CuGaW2O6 (R3) was studied in rVV10+U, where its DOS within ~0.2 eV of EF equals 0.527 states/eV per atom.
Within WC, TiAl (titanium monoaluminide) (P4/mmm) is found to have a DOS within ~0.2 eV of EF of 0.943 states/eV per atom.